Calculated properties

amorphous indium gallium zinc oxide with an atomic ratio of In:Ga:Zn = 1:3:2, Ga atom (bonded to 4 O; 2.50 Å from the defect) at an O vacancy holding two H (charge +2; as one H on metal and a hydroxyl; the missing O was bonded to 2 In and 1 Ga; nearest metals Ga at 1.9 Å, In at 2.1 Å, In at 2.2 Å, Ga at 3.2 Å and Ga at 3.2 Å)
functional: HSE06 on r2SCAN geometries
remark: such values missed their lab check; a learned potential made the glass
quadrupole coupling C_Q of ⁷¹Ga: -29.1 MHz

WOCl(a) → WO(a) + Cl(a) on the Si-terminated (112) face of the tetragonal polymorph of WSi₂
functional: rev-vdW-DF2
remark: this method puts whole depositions too far uphill
reaction energy (each species adsorbed separately): 0.09 eV

gaseous AlCl(OSiH3), name: chloro(siloxo)aluminium
functional: binary-encounter-Bethe (BEB) theory on Hartree-Fock orbitals with an ωB97M-V threshold
remark: not checked against measurements
total electron-impact ionization cross section at 70 eV: 11.1 Å²
total electron-impact ionization cross section at 100 eV: 10.6 Å²
total electron-impact ionization cross section at 200 eV: 8.21 Å²
total electron-impact ionization cross section at 500 eV: 4.71 Å²
total electron-impact ionization cross section at 1000 eV: 2.83 Å²

gaseous Rh(acac)2, name: bis(acetylacetonato)rhodium
functional: B2GP-PLYP-D3(BJ)//ωB97X-D3(BJ)
remark: not checked against measurements
vertical ionization energy: 7.67 eV
vertical electron affinity: 1.66 eV
adiabatic electron affinity: 1.67 eV
anion vertical detachment energy: 1.72 eV

low-density a-InGaZnO₄ (ρ = 4.75 g/cm³), O atom (bonded to 2 In, 1 Ga and 1 Zn; 3.20 Å from the defect) at an O vacancy (charge +2; the missing O was bonded to 2 In and 1 Ga; nearest metals Ga at 1.7 Å, In at 2.5 Å, In at 2.7 Å, Zn at 3.1 Å and In at 3.4 Å)
functional: HSE06 on r2SCAN geometries
remark: such values missed their lab check; a learned potential made the glass
quadrupole coupling C_Q of ¹⁷O: -2.26 MHz

Cl-covered bcc W(100) (3.7 Cl/nm², random deposition followed by annealing), ensemble average over 2 supercells, each 161 Å² in surface area
functional: DFT (r2SCAN)
remark: the bare face reconstructs in this cell
mean W-Cl bond length between added atoms and the substrate: 2.52 Å

the gas-phase dissociation ZnMe2(NCMe) → ZnMe(NCMe) + CH3, NCMe: acetonitrile
functional: ωB97M-V//ωB97X-D3(BJ)
remark: not checked against measurements
bond dissociation energy at 0 K: 3.17 eV

OH-terminated amorphous SiO₂ (4.1 OH nm⁻²), reaction O-H* + MoOCl4 → O-MoOCl3* + HCl at a full inhibitor layer of trimethoxy(propyl)silane (bound by Si(nPr)(OMe)3 + H* → SiC5H13O2* + CH4O; 2.8 per nm²), less one molecule per cell,, 1.45 nm² slab cell, gas phase at 10 Pa
functional: transition-state theory on r2SCAN+rVV10
remark: not checked against measurements; one patch of a glass that a learned potential made; the slab has a lower form; with estimated vibrations
Arrhenius activation energy of the reaction from the adsorbed state (400 °C): 0.68 eV
log10 of the prefactor of the reaction from the adsorbed state in s⁻¹ (400 °C): 11.8
log10 of the rate constant of the reaction from the adsorbed state in s⁻¹ (400 °C): 6.7
log10 of the reverse rate constant in s⁻¹ (400 °C): 9.8
Arrhenius activation energy of desorption of the gaseous product (400 °C): 0.66 eV
log10 of the prefactor of desorption of the gaseous product in s⁻¹ (400 °C): 15.7

one K atom on free-standing graphene with a 21.8° tilt boundary of pentagons and heptagons
functional: rev-vdW-DF2 on r2SCAN+rVV10 geometries
remark: not checked against measurements
barrier to pass through the sheet from where it lands: 13.15 eV

the gas-phase reaction Al(CH3CH(CH2)CH3)2(acac) → Al(CH3CH(CH2)CH3)(acac) + CH3CH(CH2)CH3, acac: acetylacetonate
functional: a collision-limit estimate on ωB97M-V//PBE0-D3(BJ) with Lindemann falloff
remark: not checked against measurements
log10 of an upper bound on the rate constant in s⁻¹ (300 °C, in 100 Pa of N2): -7.8

gaseous InH(NH2), name: amidohydridoindium
functional: ωB97X-D3(BJ)
In-H distance (center to ligand): 1.751 Å
In-N distance: 2.025 Å
H-In-N angle: 117 degrees

4H-SiC(0001) surface with each topmost Si atom capped by one H atom, surface Si atom (bonded to 3 C, and to O and Ru of the adsorbate; 0.1 Å above the adsorbate-free surface's top heavy atom; one of 2 alike) beside reacted RuO4 (split into ORu (on C and Si) and 3 × OH (with H from the slab, on Si)), areal coverage of 1.02 per square nanometer
functional: r2SCAN on r2SCAN+rVV10 geometries
remark: other products may be lower
Bader charge of Si (ground state): 2.75 e
Bader charge of Si (with the core hole, counting its charge): 1.79 e
range of the initial-state Si 2p3/2 shifts over the like atoms (highest less lowest): 0.09 eV

B1-phase Al₀.₆₇Sc₀.₃₃N with Ge occupying 18.8% of the cation sites and 6.25% of the cation sites vacant for charge compensation, no applied stress, one SQS realization with cell contents Al₂₀Sc₁₆Ge₉N₄₈
functional: DFT (LDA)
remark: not checked against measurements
lattice constant a: 4.215 Å

the gas-phase reaction Si(OCH3)3(CH2CH2CH3) + Si(OH)(NH2)3 → Si(NH2)3(OSi(OCH3)2(CH2CH2CH3)) + CH3OH, second reactant: a molecular model of a silanol on nitride; surface modeled: silicon nitride
functional: PW6B95-D3(BJ)//ωB97X-D3(BJ)
remark: not checked against measurements
activation enthalpy at 298 K (from separated reactants, singlet path): 70.5 kJ/mol

formation of dissolved [Ni(S₂O₃)(H₂O)₅] from [Ni(H₂O)₆]²⁺ and S₂O₃²⁻ in water with release of H₂O, ligand, in any protonation state: thiosulfate
functional: ωB97M-V/SMD//B3LYP-D4 with 12 explicit outer waters
remark: this method missed its lab check; the method's mean absolute error on like measurements is 1.8 log units
log10 of the binding constant at 25 °C: 4.7
standard Gibbs energy of reaction at 25 °C: -27.1 kJ/mol

Cu (Fm-3m), In_Cu at the unstable stacking fault along the 1/2[1-10] slip path on (110)
functional: DFT (r2SCAN)
Bader charge of In (on the site nearest the fault plane): 0.44 e
distance from In to its nearest atom (on the site nearest the fault plane): 2.46 Å
Bader charge of In (far from the fault): 0.42 e
distance from In to its nearest atom (far from the fault): 2.611 Å
relaxation volume (far from the fault): 9.6 Å³